MACE-MPA-0+D3(BJ) (machine-learned potential) predicts that YScN2 (space group C2) has a bulk modulus of 195 GPa.

PET-OMAD-S (machine-learned potential) predicts that Hf5W4 (space group I4/mmm) has a bulk modulus of 140 GPa.

PET-OMAD-S (machine-learned potential) predicts that Rb2KI3Br6 (space group C2/m) has a bulk modulus of 12 GPa.

MACE-MPA-0 (machine-learned potential) gives La5SbBi4 (space group I4/m) a bulk modulus of 49 GPa.

r2SCAN predicts that tetragonal ZrOS (space group P4/nmm) has a bulk modulus of 180 GPa.

PET-OMat-S+D3(BJ) (machine-learned potential) gives Mg4Zn2S3Te3 (space group P3m1) (on the lattice of Cd4Zn2S3Te3) a bulk modulus of 38 GPa.

r2SCAN+D3(BJ) predicts that La2CCl2 (space group P-3m1) has a bulk modulus of 35 GPa.

PET-OMat-S (machine-learned potential) predicts that Li3Mg (space group Fm-3m) (on the lattice of Li3Tl) has a bulk modulus of 23 GPa.

rVV10 gives Sn2GeSSe5 (space group P3m1) a bulk modulus of 36 GPa.

r2SCAN predicts that HfAuGa (space group P-62m) has a bulk modulus of 141 GPa.

WC gives Pd2NiIn (space group P4/mmm) a bulk modulus of 172 GPa.

EAM (force field) predicts that Ag2Cu5 (space group R-3m) has a bulk modulus of 144 GPa.

r2SCAN+D3(BJ) gives Zn2Al2S2Se3 (space group P-3m1) a bulk modulus of 44 GPa.

PET-OMat-S (machine-learned potential) gives NaFeBi2O6 (space group R3) a bulk modulus of 98 GPa.

PET-OMat-S (machine-learned potential) gives RuRhCo (space group P3m1) a bulk modulus of 205 GPa.

PET-OMat-S (machine-learned potential) predicts that PuIn2 (space group Fd-3m) has a bulk modulus of 49 GPa.